Calculations on La3Sc in I4/mmm with r²SCAN yield an interband contribution to ε_2 at 0.5 eV of 122, an interband contribution to ε_2 at 0.75 eV of 78, an interband contribution to ε_2 at 1 eV of 53, an interband contribution to ε_2 at 1.25 eV of 39, an interband contribution to ε_2 at 1.5 eV of 33 and an interband contribution to ε_2 at 2 eV of 21.
With r2SCAN+rVV10, we obtain for Y6Bi5Te in C2/m an interband contribution to ε_2 at 3 eV of 12 and an interband contribution to ε_2 at 5 eV of 9.0.
With r2SCAN+rVV10, we obtain for ScHf₂Te₄ in C2/m an interband contribution to ε_2 at 3 eV of 8.4 and an interband contribution to ε_2 at 5 eV of 9.5.
With r²SCAN, we obtain for Li4Ag4Au in I4/mmm an interband contribution to ε_2 at 0.5 eV of 91, an interband contribution to ε_2 at 0.75 eV of 55, an interband contribution to ε_2 at 1 eV of 36, an interband contribution to ε_2 at 1.25 eV of 23, an interband contribution to ε_2 at 1.5 eV of 14 and an interband contribution to ε_2 at 2 eV of 5.2.
With r²SCAN, we obtain for Ba₂Pd₆AgSb in C2/m an interband contribution to ε_2 at 3 eV of 10 and an interband contribution to ε_2 at 5 eV of 4.1.
Calculations on NbIrSi in Pnma with r²SCAN yield an interband contribution to ε_2 at 3 eV of 19 and an interband contribution to ε_2 at 5 eV of 11.
With r²SCAN, we obtain for Cr₂MnCo in P4mm an interband contribution to ε_2 at 0.5 eV of 29, an interband contribution to ε_2 at 0.75 eV of 26, an interband contribution to ε_2 at 1 eV of 31, an interband contribution to ε_2 at 1.25 eV of 27, an interband contribution to ε_2 at 1.5 eV of 34 and an interband contribution to ε_2 at 2 eV of 29.
With r²SCAN, we obtain for ZrTi5Ru4 in P4/mmm an interband contribution to ε_2 at 3 eV of 26 and an interband contribution to ε_2 at 5 eV of 13.
Calculations on Sc3GaO in C2/m with r²SCAN yield an interband contribution to ε_2 at 0.5 eV of 43, an interband contribution to ε_2 at 0.75 eV of 30, an interband contribution to ε_2 at 1 eV of 25, an interband contribution to ε_2 at 1.25 eV of 21, an interband contribution to ε_2 at 1.5 eV of 19 and an interband contribution to ε_2 at 2 eV of 16.
Calculations on Sr₂PdGa₃Ge₄ in P4̄m2 with r²SCAN yield an interband contribution to ε_2 at 3 eV of 16 and an interband contribution to ε_2 at 5 eV of 7.4.
Calculations on ZnZr₄S₈ in R3̄m with r²SCAN yield an interband contribution to ε_2 at 3 eV of 6.7 and an interband contribution to ε_2 at 5 eV of 6.4.
With r²SCAN, we obtain for Cu₄Te₂SeS in I4̄2m an interband contribution to ε_2 at 3 eV of 1.6 and an interband contribution to ε_2 at 5 eV of 6.4.
With r²SCAN, we obtain for ScZrCu3 in C2/m an interband contribution to ε_2 at 3 eV of 14 and an interband contribution to ε_2 at 5 eV of 7.4.
With r²SCAN, we obtain for W₄Mo₃ in I4/mmm an interband contribution to ε_2 at 0.5 eV of 27, an interband contribution to ε_2 at 0.75 eV of 25, an interband contribution to ε_2 at 1 eV of 21, an interband contribution to ε_2 at 1.25 eV of 18, an interband contribution to ε_2 at 1.5 eV of 19 and an interband contribution to ε_2 at 2 eV of 29.
Calculations on Y2AlSi2 in Immm with r²SCAN yield an interband contribution to ε_2 at 0.5 eV of 24, an interband contribution to ε_2 at 0.75 eV of 18, an interband contribution to ε_2 at 1 eV of 17, an interband contribution to ε_2 at 1.25 eV of 18, an interband contribution to ε_2 at 1.5 eV of 22 and an interband contribution to ε_2 at 2 eV of 20.
With r²SCAN, we obtain for CaHf₄N₅ in R3̄m an interband contribution to ε_2 at 3 eV of 1.1 and an interband contribution to ε_2 at 5 eV of 3.7.
Calculations on RhPtSn4 in P4/mmm with r²SCAN yield an interband contribution to ε_2 at 3 eV of 13 and an interband contribution to ε_2 at 5 eV of 9.6.
Calculations on CuInTiSe₃ in P2₁/m with r²SCAN yield an interband contribution to ε_2 at 3 eV of 10 and an interband contribution to ε_2 at 5 eV of 9.0.
Calculations on Sc₂Se in Cmcm with r²SCAN yield an interband contribution to ε_2 at 0.5 eV of 22, an interband contribution to ε_2 at 0.75 eV of 19, an interband contribution to ε_2 at 1 eV of 15, an interband contribution to ε_2 at 1.25 eV of 14, an interband contribution to ε_2 at 1.5 eV of 15 and an interband contribution to ε_2 at 2 eV of 13.
Calculations on Sr₂Ga₅Al₃ in Ibam with r²SCAN yield an interband contribution to ε_2 at 0.5 eV of 45, an interband contribution to ε_2 at 0.75 eV of 31, an interband contribution to ε_2 at 1 eV of 20, an interband contribution to ε_2 at 1.25 eV of 20, an interband contribution to ε_2 at 1.5 eV of 24 and an interband contribution to ε_2 at 2 eV of 28.
With r2SCAN+rVV10, we obtain for Y₈Ge₃Te₅ in R3̄m an interband contribution to ε_2 at 0.5 eV of 5.9, an interband contribution to ε_2 at 0.75 eV of 1.2, an interband contribution to ε_2 at 1 eV of 1.3, an interband contribution to ε_2 at 1.25 eV of 5.0, an interband contribution to ε_2 at 1.5 eV of 8.8 and an interband contribution to ε_2 at 2 eV of 11.
With r2SCAN+rVV10, we obtain for Y₅Te₄Se in I4/mmm an interband contribution to ε_2 at 0.5 eV of 16, an interband contribution to ε_2 at 0.75 eV of 18, an interband contribution to ε_2 at 1 eV of 14, an interband contribution to ε_2 at 1.25 eV of 14, an interband contribution to ε_2 at 1.5 eV of 11 and an interband contribution to ε_2 at 2 eV of 5.8.
With r²SCAN, we obtain for Ca₂Ni₄CuGe₃ in P4̄m2 an interband contribution to ε_2 at 3 eV of 7.4 and an interband contribution to ε_2 at 5 eV of 5.9.
Calculations on Sc₆SnAs₂Te₃ in C2/m with r²SCAN yield an interband contribution to ε_2 at 3 eV of 10 and an interband contribution to ε_2 at 5 eV of 8.7.